First-principles data

Task: estimate the r²SCAN's bands fitted to HSE06's (with spin-orbit coupling) result for ilmenite TiSnO₃.
Answer: electronic band gap used (HSE06 hybrid functional, spin-orbit effects included) 1.85 eV